DFT results

## MnAl (manganese aluminum) (No. 123)
PET-OMat-S (machine-learned potential) results
volume: 13.3 Å³/atom

## CuInY$_4$ (No. 11)
PBEsol results
volume: 25.8 Å³/atom

## Au$_3$Sr$_2$ (No. 63)
PET-OMAD-S (machine-learned potential) results
volume: 26.4 Å³/atom

## AsP$_2$Ta$_3$ (No. 187)
MACE-MPA-0 (machine-learned potential) results
volume: 16.0 Å³/atom